Calculated properties

According to RPBE//rev-vdW-DF2, Ru(CH2CHCHCH2)(PhEt) adsorbed on Ru(0001) precovered with 7.5 O per nm² (1.59 nm² cell, PhEt: ethylbenzene) (remark: the same calculation in rev-vdW-DF2 missed its lab check on clean surfaces; an adsorbate's ring lies on the surface, and has nearly left its metal; an adsorbed state may be short-lived; a bond is so stretched that an adsorbate may be little more than its pieces) has an E_ads − E_ads(clean surface), positive if weaker of 1.43 eV.